Computed values

At the GGA-PBE level, ordered PbZr0.5Ti0.5O3 (P4/mmm, no. 123) shows an orientationally averaged effective hole mass (harmonic average) of 0.419 mₑ.

According to GGA-PBEsol, FeSi-type RuSi (P213) has a unit-cell edge length a of 4.690 Å, a crystallographic density D_x of 8.315 g/cc and a ⟨d_NN⟩ of 2.380 Å. As measured, it has a = 4.703 Å (FeSi type) and a density of 8.25 g/cm³ (FeSi type).